Simulation summary

FeCo3S8 in No. 148, point defect Se_{S} (next to 3 Co and 1 S), 1/16 substitution; DFT-PBE; electronic density of states near the Fermi level (within about 0.4 eV): 0.432 states/eV per atom; spin polarisation of the electronic states near the Fermi level: 58.63 %; M_tot per cell: 5.96 μ_B; highest spin moment of any atom: 0.887 μ_B
Pd3Ga in No. 221; vdW-DF-C09 (remark: doubtful); electronic density of states near the Fermi level (within about 0.4 eV): 0.732 states/eV per atom
ordered In0.6Al0.4P0.6As0.4 in No. 8, neutral point defect V_{In} (site 1 of 3), 30-atom supercell, referenced to the pure elements; PET-OMat-S (machine-learned potential); energy of formation: 3.46 eV
Ni2B(101) surface in No. 140, 8.0 Å thick film; PBE+rVV10L; calculated band gap: 0.00 eV [lab value: bulk Ni2B (I4/mcm): band gap 0 eV (metallic, no gap)]